Task: estimate the PBEsol result for monoclinic Ge<sub>3</sub>N<sub>8</sub>Si<sub>3</sub> (C2, #5).
Answer: volume per atom 10 Å³/atom

Q: What does vdW-DF-cx give for trigonal GeSc<sub>4</sub>Te<sub>7</sub> (P-3m1, #164) (+1.6% biaxial strain in the (0001) plane)?
A: The volume per atom is 30 Å³/atom.

Q: What does PBE give for cubic iridium (Fd-3m, #227)?
A: The mean density of states in a window of roughly ±0.2 eV centred on E<sub>F</sub> is 1.783 states/eV per atom.

Task: estimate the PBEsol result for tetragonal KLiN<sub>2</sub>Sn (P-4m2, #115) (-0.5% biaxial strain in the (100) plane).
Answer: conduction-band effective mass 0.20 m_0

Task: estimate the PBEsol result for rhombohedral MoNa<sub>2</sub>O<sub>6</sub>Ti (R3, #146) (-3% biaxial strain in the (0001) plane) (remark: doubtful).
Answer: conduction-band effective mass 1.19 m_0

Task: estimate the HSE06@PBE result for La3ReO8 (Cmcm) (+1% uniaxial strain along [100]).
Answer: calculated minimum direct band gap 3.458 eV

Q: What does PBE give for rhombohedral CdS<sub>6</sub>Si<sub>2</sub>Zn (R3, #146)?
A: The hole conductivity effective mass (directional harmonic mean) is 0.664 m_0.

Q: What does LDA give for ZrPI (P3m1)?
A: The elastic constant C<sub>13</sub> is 9.15 GPa, the elastic constant C<sub>33</sub> is 52.87 GPa, the elastic constant C<sub>44</sub> is 15.35 GPa and the Poisson's ratio (Hill) is 0.208.

Task: estimate the r2SCAN result for In8P7As (R3).
Answer: volume per atom 24 Å³/atom

Task: estimate the LDA result for ordered Ba₀.₅Ca₀.₅ZrO₃ (P4/mmm).
Answer: E<sub>f</sub> -3.8 eV atom⁻¹

Q: What does PBE give for Ba3CdSn4O12 (Pmm2)?
A: The conduction-band effective mass is 0.24 m_0.

Q: What does SCAN give for rhombohedral CoFe<sub>2</sub> (R32, #155) (-2.25% biaxial strain in the (0001) plane)?
A: The mean density of states in a window of roughly ±0.2 eV centred on E<sub>F</sub> is 1.295 states/eV per atom.